Calculated properties

Formula; System; Functional; Remark; log10(r_net / s⁻¹) per site at 150 °C, competing reactions neglected; log10(r_net / s⁻¹) per site at 250 °C, competing reactions neglected; log10(r_net / s⁻¹) per site at 350 °C, competing reactions neglected
a-SiO₂ (4.1 OH/nm²); "reaction Ru(chd)(CO)3 → Ru(chd)(CO)2* + CO (Ru(chd)(CO)3 = tricarbonyl(1,3-cyclohexadiene)ruthenium) at a full inhibitor layer of acetic acid (bound by AcOH + OH* → C2H3O2* + H2O; 3.4 per nm²), less one molecule per cell,, at a gas pressure of 10 Pa, in a 1.45 nm² simulation cell"; transition-state theory on HSE06-D3(BJ)//r²SCAN+rVV10; "not checked against measurements; one patch of a glass that a learned potential made; the slab has a lower form; with estimated vibrations"; -11.5; -9.3; -7.8